First-principles data

With CCSD(T)//ωB97X-D3(BJ), we obtain for the gas-phase ion-pair formation e⁻ + GeH3(OiPr) → GeH2(OiPr)⁺ + H⁻ + e⁻ (remark: not checked against measurements) a thermochemical threshold at 0 K of 9.86 eV.